Computed values

Compound	Space group	Case	Functional	Remark	Result
orthorhombic Sc2HfNiCu2Al3	Amm2	(010)-oriented surface, t_film = 6.0 Å	HSE06 hybrid DFT	-	density of states within about 0.2 eV of the Fermi level 0.725 states/eV per atom
trigonal ordered Ga0.75Al0.25Se	P3m1	In_Al defect (site 2 of 2), dopant: In, 25%	HSE06+D3	doubtful: two programs disagree under rVV10	lattice constant c 32.98 Å
TiNbSi4	C2/m	(100) surface, 6.8 Å film	DFT-LDA	-	density of states within about 0.2 eV of the Fermi level 0.544 states/eV per atom
GaAl2PSb2	Cm	Si substituting for P, 1 in 6	PET-MAD-S 1.6 (machine-learned potential)	-	substitution energy 1.51 eV
monoclinic NaCu2H2Se2O10	C2/m	-	PBEsol+DMFT	-	largest lasting moment of a d shell in the paramagnet 0.475 μB; largest instantaneous moment of a d shell 0.903 μB
cubic CaScZnGa	F-43m	(110)-oriented surface, t_film = 4.9 Å	r²SCAN+SOC	doubtful: it includes the strain energy of another functional's geometry	surface energy 0.73 J/m2
TaNb6Co6	R-3m	(10-11) surface, 4.2 Å film	PET-OMat-S (machine-learned potential)	-	surface energy 2.60 J/m2
monoclinic ordered Al2Se0.5S2.5	Cm	-	PET-OMat-S+D3(BJ) (machine-learned potential)	-	bulk modulus 43 GPa
trigonal Co2AgAl	P3m1	-	EAM (force field)	-	bulk modulus 130 GPa
trigonal NiAgCu2In2	P3m1	Au_Ag defect, 1 in every 6 substituted	HSEsol	-	density of states within about 0.4 eV of the Fermi level 0.248 states/eV per atom
Hf3ZrCN3	Pm-3m	neutral O interstitial, 32-atom cell, from the pure elements	MS2	doubtful: it includes the strain energy of another functional's geometry	defect formation energy -0.32 eV
monoclinic magnesium ferrite	P2/m	Ru_Fe defect, 1 in every 8 substituted	DFT (PBEsol)	-	substitution energy 2.89 eV
Mg2ZnO3	Ama2	neutral Mg interstitial, 24-atom cell, from the pure elements	MACE-MPA-0 (machine-learned potential)	-	defect formation energy -0.92 eV
tetragonal Ta5Mo4Fe	P4/mmm	Vac_Ta^× defect (site 1 of 3), relative to the pure elements, supercell of 40 atoms	DFT (PBEsol)	-	defect formation energy 4.92 eV
orthorhombic Ni3Sn2Sb	Cmcm	(100)-oriented surface, t_film = 5.9 Å	HSE06 hybrid DFT	doubtful: it includes the strain energy of another functional's geometry	surface energy 1.26 J/m2
Ca2MnBr6	-	two-dimensional (2D) nanosheet	HSE06 hybrid DFT	-	ionization energy 7.65 eV